compound & symmetry & case & theory & remark & result & measured \\
\hline
PtAu & P4/mmm & - & DFT-r2SCAN & - & calculated energy gap 0.00 eV & Au0.5Pt0.5 (alloy): band gap = 0 eV (metallic, no gap) \\
alpha-niobium subcarbide(010) slab & Pnma & 7.7-Å-thick slab & PET-OMAD-S (machine-learned potential) & - & specific surface energy 3.10 J m⁻² & - \\
Sc3BiS6 & P21/m & - & PET-MAD-S 1.6 (machine-learned potential) & - & volume per atom 21.1 Å3/atom & - \\
In4NPAs2 & P-42m & neutral As vacancy, 32-atom cell, from the pure elements & DFT-r2SCAN & - & defect formation energy 1.79 eV & - \\
BaMgAu & P4/nmm & - & vdW-DF3-opt1 & doubtful: it includes the strain energy of another functional's geometry & ΔEf -0.57 eV per atom & - \\
Ba₄ZnIn₂ & I4/mmm & Al(In), 1/8 substitution & DFT-r2SCAN & - & substitutional energy 0.91 eV & - \\
Ta2WPt & Ama2 & - & DFT-HSE06 & doubtful: it includes the strain energy of another functional's geometry & ΔEf -0.34 eV per atom & - \\
BaCoSi2 & - & (100) film, about 10 Å thick (on the ordered crystal's own axes), with La for the outermost Ba & DFT-PBEsol & - & mean nearest-neighbour distance 2.497 angstrom; height difference Δz between the highest and lowest atoms 7.790 angstrom; distance from a substituent to the closest unsubstituted atom of the slab 3.041 angstrom & - \\
HfNi2Cu & I4/mmm & - & DFT-r2SCAN & - & ΔEf -0.34 eV per atom & - \\
Ba2ZnNAs & P21/m & (010) surface, 6.2 Å film & DFT-r2SCAN & - & calculated energy gap 0.48 eV & - \\
stannite Cu2HgSiTe4 & I-42m & Ru substituting for Hg, 1 in 4 & r2SCAN+D3(BJ)-ATM & - & calculated HOMO-LUMO gap 0.000 eV & - \\
Hf₄CN₃ & P4/mmm & N(C)⁰, pure-element reservoirs, 32-atom supercell & r2SCAN+rVV10 & - & defect formation energy -1.47 eV & - \\